DFT results

Task: estimate the HSE06-D3(BJ)//r2SCAN+rVV10 result for the reaction PH3(g) → PH2* + H* (dissociative adsorption) at neighbouring atoms of two dimers in one row (bare Si and bare Si) on 2×1-reconstructed clean Si(001) (periodic surface cell, 2.36 nm²) (remark: r2SCAN+rVV10 missed its lab check on barriers; the path was followed in a higher electronic state).
Answer: activation barrier relative to the adsorbed state 0.53 eV, transition-state energy relative to the separated reactants -0.90 eV and ΔE‡_rev 1.35 eV

Task: estimate the rev-vdW-DF2//r2SCAN+rVV10 result for the reaction benzaldehyde → C7H6O* (in which the surface's O-Si bond parts) on a-SiO2 (4.1 OH/nm²) (simulation cell cross-section 1.45 nm²) (remark: r2SCAN+rVV10 missed its lab check on barriers; one patch of a glass that a learned potential made; the slab has a lower form).
Answer: activation energy from the adsorbed state 2.02 eV and transition-state energy relative to the separated reactants 0.76 eV